Compound	Symmetry	Case	Method	Remark	Result
BaPd2Sn2	P4/nmm	(100) surface, 4.7 Å film	r2SCAN+D3(BJ)-ATM	-	surface energy 0.86 J/m2
Mn2CoO6 (manganese cobalt oxide)	P-31m, no. 162	nanosheet, 2 layers	r2SCAN+D3(BJ)	-	ionization potential 8.40 eV
lithium sulphide	Pnma, no. 62	(010)-oriented surface, 3.8 Å film	r²SCAN	-	ionization potential 4.47 eV
Ca4AuAgN2 (calcium gold silver nitride)	Amm2, no. 38	(010)-oriented surface, 8.8 Å film	LDA	doubtful: it includes the strain energy of another functional's geometry	surface energy 1.41 J/m2
Hf-Mo-Pd compound Hf2MoPd	Fm-3m, no. 225	neutral palladium-site vacancy (V_{Pd}), 32-atom cell, from the pure elements	PBEsol	-	formation energy 3.20 eV
Hf2ZrSnS8 (hafnium zirconium tin sulfide)	C2/m, no. 12	nanosheet, 1 layer	PET-MAD-S 1.6+D3(BJ) (machine-learned potential)	-	cleavage energy 0.32 J/m2
V-Ga compound V5Ga3	I-4m2, no. 119	(100)-oriented surface, 9.1 Å film	PBEsol	-	density of states within about 0.2 eV of the Fermi level 0.885 states/eV per atom
Cd4Zn2S3Te3	P3m1, no. 156	neutral oxygen in an interstitial position (O_{i}), 36-atom cell, from the pure elements	SevenNet-0 (machine-learned potential)	-	formation energy -0.33 eV
Ca-La-Ir compound Ca2LaIr	Pnma, no. 62	-	vdW-DF-cx	-	volume 28.8 Å³/atom
monoclinic V6C5	C2/m, no. 12	neutral carbon-site vacancy (v_{C}) (site 2 of 3), 33-atom cell	r2SCAN+rVV10	-	density of states within about 0.4 eV of the Fermi level 0.522 states/eV per atom
HfN	P63/mmc	(10-10) surface, 5.4 Å film	PBEsol	-	surface energy 2.30 J/m2
Sc-Zr-Rh-Zn compound ScZr2Rh4Zn	R-3m, no. 166	-	PBEsol	-	density of states within about 0.4 eV of the Fermi level 0.582 states/eV per atom
ordered GaSe0.5S0.5	P-3m1, no. 164	nanosheet, 2 layers	rev-vdW-DF2	-	ionization potential 6.02 eV
UCuPO	P4/nmm	(100) surface, 7.4 Å film	PBEsol	-	work function 3.70 eV
FeCo2InN (iron cobalt indium nitride)	P2/m, no. 10	aluminum substituting for cobalt (Al_{Co}), 1 in 12	HSE06	doubtful: the cells may be in different spin or electronic states, so their differences needn't come from the stated change	net spin moment of the cell 26.91 μB; largest spin moment on one atom 2.508 μB
Ag-Cu-Zn compound AgCuZn2	I-4m2, no. 119	-	r²SCAN	-	lattice constant a 3.724 Å; lattice constant c 8.112 Å; density 8.921 g/cm³; mean distance to the nearest neighbour 2.633 Å; shortest distance between two atoms 2.633 Å
U-Ni-In compound U2Ni2In	P4/mbm, no. 127	-	PBEsol	-	magnetic moment 0.45 μB/atom
thortveitite-type scandium pyrogermanate	C2/m, no. 12	bismuth substituting for germanium (Bi_{Ge}), 1 in 6	PBEsol	-	net spin moment of the cell 1 μB; largest spin moment on one atom 0.215 μB
scandium sesquisulfide	Fddd, no. 70	(010)-oriented surface, 5.1 Å film	HISS	-	electron affinity 3.48 eV
Ag2SiS3	Cmc21	-	r²SCAN	-	volume 21.3 Å³/atom
In2CdGa5Se6S2	R3m, no. 160	close pair	r2SCAN+D4	-	calculated widest gap near the Fermi level 1.003 eV; calculated gap between filled and empty levels 1.003 eV
BaPt2CuGa4	R-3m	neutral Pt-on-Ga antisite (10-fold site), 32-atom cell, from the pure elements	SevenNet-l3i5 (machine-learned potential)	-	formation energy -0.18 eV
orthorhombic zinc silicon nitride	-	tin substituting for silicon (Sn_{Si}), 1 in 8	LDA	doubtful: it includes the strain energy of another functional's geometry	substitution energy 4.17 eV
In4Ga4Se7Te	Pm	Zn substituting for In (site 1 of 4), 1 in 8	HSE06+D3(BJ)	doubtful: it includes the strain energy of another functional's geometry	substitution energy 0.78 eV
ordered PtS0.2Se1.8	P3m1, no. 156	neutral selenium-site vacancy (V_{Se}) (site 2 of 9), 60-atom cell, from the pure elements	r²SCAN	doubtful: it includes the strain energy of another functional's geometry	formation energy 1.78 eV
Mg-In compound Mg2In3	R-3m, no. 166	(0001)-oriented surface, 12.2 Å film	HSE06	-	work function 4.14 eV
Ga4Al2P3Sb3	Cm	-	r²SCAN	-	formation energy -0.34 eV/atom
Mg4SnGe3N8	P1	-	r²SCAN	-	electron effective mass 0.24 m_e
Hf3V2Se10 (hafnium vanadium selenide)	P-1, no. 2	sulfur substituting for selenium (S_{Se}) (site 4 of 5), 1 in 20	PBEsol+DMFT	-	largest lasting moment of a d shell in the paramagnet 1.344 μB; largest instantaneous moment of a d shell 2.119 μB
Rh2NiGa3	P4/mmm	neutral Rh-on-Ni antisite, 24-atom cell, from the pure elements	r²SCAN	-	formation energy -0.60 eV
La-Ni-In compound LaNiIn	P31m, no. 157	cadmium substituting for indium (Cd_{In}), 1 in 9	MACE-MPA-0 (machine-learned potential)	-	substitution energy 0.44 eV
Ge2Si	P31m, no. 157	manganese substituting for silicon (Mn_{Si}), 1 in 12	LDA	doubtful: the moment doesn't fit the electron count, so bands are partly filled on this k-mesh	net spin moment of the cell 3.124 μB; largest spin moment on one atom 3.120 μB